Formula, Symmetry, System, Functional, IP [eV]
orthorhombic Li3LaAs2 (lithium lanthanum arsenide), "Pmn2_1, orthorhombic", (110) surface, r2SCAN, 3.56
LiLa2RuO6, P21/c, (011) surface, r2SCAN, 4.43